[PBE+D3(BJ)] ordered Cd0.5Hg0.5S0.5Te0.5 (11-20) surface [P3m1], 8.7 Å film: ionization energy = 5.4 eV
[PBE] LuSc2N3 [Immm], (010) surface, 6.9 Å film: ionization energy = 3.3 eV
[PBE+D3(BJ)] SnSSe [P6_3mc], 2D form, 2 layers (remark: doubtful): ionization energy = 6.3 eV
[PBE] hydrophilite (calcium dichloride), (010) face, 13.0 Å film: ionization energy = 7.9 eV